Calculated properties

tetragonal TiNbN2 (P4/mmm), under biaxial strain of +1.6% in the (110) plane
functional: LDA
mean density of states in a window of roughly ±0.2 eV centred on EF: 0.477 states/eV per atom
strain energy Es: 12.15 meV/atom
mean in-plane stress (negative in compression): 12.22 GPa

monoclinic TiVGe2Si2 (C2), applied [010]–[100] shear of +2.4%
functional: PBEsol
mean density of states in a window of roughly ±0.2 eV centred on EF: 0.356 states/eV per atom
strain energy Es: 2.845 meV/atom
τ: 2.726 GPa

cubic actinium dihydride (AcH2) (Fm-3m), uniaxially strained by -2.25% along [111]
functional: WC
mean density of states in a window of roughly ±0.2 eV centred on EF: 0.307 states/eV per atom
mean magnitude of the group velocity on the Fermi surface: 5.611 10⁵ m/s

TaSn2S3Se3 (P3m1), on the lattice of VSn2S3Se3
functional: PBE+D3(BJ)
mean density of states in a window of roughly ±0.2 eV centred on EF: 0.238 states/eV per atom

trigonal Pd2AlSi2 (P-3m1)
functional: PBE
mean density of states in a window of roughly ±0.2 eV centred on EF: 0.392 states/eV per atom

tetragonal Fe3Pt2Ni (P4/mmm)
functional: PBEsol
remark: not the ground state
mean density of states in a window of roughly ±0.2 eV centred on EF: 1.017 states/eV per atom
spin polarization ratio near the Fermi energy: -68.39 %
highest spin magnetic moment among all atomic sites: 2.955 Bohr magnetons

cubic NaSn3 (Pm-3m)
functional: PBEsol
mean density of states in a window of roughly ±0.2 eV centred on EF: 0.430 states/eV per atom

hexagonal WPtS4 (P-6m2)
functional: optB86b-vdW
mean density of states in a window of roughly ±0.2 eV centred on EF: 0.531 states/eV per atom